First-principles data

Calculations on the (001) surface of Sc5TiIn6 (space group Immm) (19.9 Å film) with r²SCAN yield a mean NN distance of 3.085 Å, a film thickness (nucleus to nucleus) of 17.95 Å and a shortest interatomic distance of 3.019 Å.